DFT results

We ran PBEsol ΔSCF on r2SCAN+rVV10 geometries on an O atom (bonded to C and Si, and to Hf of the surface) of intact adsorbed SiMe3(OEt) on monoclinic HfO2(-111) hydroxylated to 2.3 bridged and 2.3 terminal OH groups/nm² (coverage 0.76 × 10¹⁴ cm⁻²) (remark: its lab check passed, but had no case like this) and found that its core-level O 1s binding energy (from the vacuum level of the adsorbate-free surface, calibrated to one measured line) is 537.78 eV and its core-level O 1s binding-energy shift (relative to the substrate's own line) is 2.44 eV.

We ran PBEsol ΔSCF on r2SCAN+rVV10 geometries on a surface O atom (bonded to H and Si, and to B of the adsorbate; donating an H bond to O; level with the adsorbate-free surface's top heavy atom) beside intact adsorbed BH3 on α-cristobalite SiO2(101) with 4.9 single silanols per nm² (coverage 0.61 per nm²) (remark: its lab check passed, but had no case like this) and found that its core-level O 1s binding energy (from the vacuum level of the adsorbate-free surface, calibrated to one measured line) is 539.83 eV and its core-level O 1s binding-energy shift (relative to the substrate's own line) is 1.89 eV.

When a surface O atom (bonded to H and 2 Al, and to Hf of the adsorbate; donating 2 H bonds to O; 0.1 Å above the adsorbate-free surface's top heavy atom) beside the adsorbed product of the step O-H* + HfBr4 → O-HfBr3* + HBr on hydroxylated α-Al2O3 (0001) facet with bridge-bonded OH at a surface concentration of 15.3/nm² (coverage 0.73 × 10¹⁴ cm⁻²) is calculated with r2SCAN ΔSCF on r2SCAN+rVV10 geometries (remark: its lab check passed, but had no case like this; the product may have lower forms), the core-level O 1s binding energy (from the vacuum level of the adsorbate-free surface, calibrated to one measured line) is 536.00 eV, the core-level O 1s binding-energy shift (relative to the substrate's own line) is 1.76 eV, the initial-state part of the O 1s shift (relative to the substrate's own line) is 1.41 eV and the final-state (screening) part of the O 1s shift (relative to the substrate's own line) is 0.35 eV.